First-principles data

With AM05, we obtain for LaIn2O4I (P4/mmm, No. 123) a computed E_g of 0.00 eV.